Computed values

Compound; Space group; Functional; Remark; Formation energy [eV/atom]
Pd2Cd3; P-3m1; HSE06; -; -0.4
Hf3S2Se2Te2; C2/m; SCAN+rVV10; -; -1.4
LaAgInGa2; Imm2; PET-OMAD-S (machine-learned potential); -; -0.5
ordered Ba1.5Sr0.5N2I; P1; PBEsol; -; -1.2
SrO4; C2/c; LDA; doubtful: it includes the strain energy of another functional's geometry; -1.4
Rh5Sn3; Cmmm; r2SCAN+SOC; -; -0.4
SrAg2Te2; I4/mmm; PBEsol; -; -0.7
PtMo2S3Se3; P3m1; LDA; doubtful: it includes the strain energy of another functional's geometry; -0.5
NaCaClBr2; Cmcm; HSE06; -; -2.1
MoWGe2Si2; C2/m; r2SCAN+D3(BJ)+SOC; -; -0.2
Cd2HgSeTe2; Imm2; r²SCAN; -; -0.5
ordered Na0.5Li0.5SnI3; R3; HSE06; -; -0.9
wolframite-type GaNbO4; -; PBEsol; -; -2.4
MgAuPd2; P4/mmm; MS1; -; -0.6
V4Rh; I4/m; PBEsol; -; -0.3
HfNbCSi; Pmn2_1; PBEsol; -; -0.5
Ag2TeBr6; R-3; rVV10; -; -0.6
Lu4SnC2Sb; P-6m2; AM05; -; -0.7
Sc2CoNi5B4; Cmmm; r2SCAN+rVV10; -; -0.5
Al4N3Sb; Pmm2; PBEsol+D3(BJ); -; -0.9
Ti4GaSi; I422; HSE06; doubtful: it includes the strain energy of another functional's geometry; -0.5
FeCoSn3Si; C2; PBEsol; -; -0.1
InAu2ZnAl; P3m1; HSE06; -; -0.2
Ti5Ta; P-62m; RPA@r2SCAN; doubtful: it includes the strain energy of another functional's geometry; 0.1